intermediate structure of parallel bilayer MoSe2 halfway between the AbA BcB and AbA CaC configurations, sites labeled bottom to top, uppercase for anions, external vertical electric field D/ε0, upward taken as positive, frozen geometry by r²SCAN+rVV10 (remark: not checked against measurements) → energy relative to AbA BcB stacking at 2 V/nm 14.61 meV per unit cell
a parallel bilayer of MoSe2 on WSe2 midway between AbA BcB and AbA CaC stacking, sites lettered from the bottom, anions in capitals, strained to a common lattice, in an applied vertical field D/ε0, positive upward, atoms held fixed by LDA (remark: not checked against measurements) → energy relative to AbA BcB stacking at 2 V/nm 19.54 meV per unit cell
intermediate structure of parallel bilayer MoS2 halfway between the AbA BcB and AbA CaC configurations, sites labeled bottom to top, uppercase for anions, external vertical electric field D/ε0, upward taken as positive, frozen geometry by LDA (remark: not checked against measurements) → energy relative to AbA BcB stacking at 2 V/nm 18.74 meV per unit cell